First-principles data

DFT-r2SCAN gives YScO3 [P63cm] a shear modulus of 76 GPa and a Young's modulus of 197 GPa. DFT-r2SCAN predicts that D019 Ti3Ga [P63/mmc] has a shear modulus of 59 GPa and a Young's modulus of 154 GPa. DFT-r2SCAN gives Na$_4$Li$_8$Sn$_3$Bi [Pm$\bar{3}$m, #221] a shear modulus of 19 GPa and a Young's modulus of 46 GPa. DFT-r2SCAN gives Hf$_2$TiIr$_3$Bi$_2$Sb [I$\bar{4}$m2, #119] a shear modulus of 65 GPa and a Young's modulus of 172 GPa. DFT-r2SCAN predicts that Au$_2$Be [I4/mmm, #139] has a shear modulus of 30 GPa and a Young's modulus of 85 GPa. DFT-r2SCAN gives Hf$_4$Al$_4$C$_7$ [P$\bar{3}$m1, #164] a shear modulus of 158 GPa and a Young's modulus of 379 GPa. r²SCAN+rVV10 predicts that Ta$_9$As [P4/nmm, #129] has a shear modulus of 73 GPa and a Young's modulus of 190 GPa. DFT-r2SCAN predicts that ordered GaSb$_{0.8}$P$_{0.2}$ [I$\bar{4}$, #82] has a shear modulus of 38 GPa and a Young's modulus of 94 GPa. r²SCAN+U gives IrV3O9 [C2/c] a shear modulus of 27 GPa and a Young's modulus of 69 GPa. DFT-r2SCAN predicts that ZrRuSi [P$\bar{6}$2m, #189] has a shear modulus of 108 GPa and a Young's modulus of 276 GPa. DFT-r2SCAN gives orthorhombic SiAs$_2$ [Pbam, #55] a shear modulus of 13 GPa and a Young's modulus of 32 GPa. DFT (LDA) gives YCu$_2$Ga [Fm$\bar{3}$m, #225] a shear modulus of 22 GPa and a Young's modulus of 61 GPa. DFT-r2SCAN predicts that ordered SnAs$_{1.5}$P$_{0.5}$ [Imm2, #44] has a shear modulus of 19 GPa and a Young's modulus of 46 GPa. DFT-r2SCAN predicts that PmCu2BS4 [Ama2] has a shear modulus of 37 GPa and a Young's modulus of 99 GPa. DFT-r2SCAN gives MgSnP2 [I-42d] a shear modulus of 29 GPa and a Young's modulus of 76 GPa. DFT-r2SCAN predicts that VWN$_2$ [Pbcm, #57] has a shear modulus of 187 GPa and a Young's modulus of 462 GPa.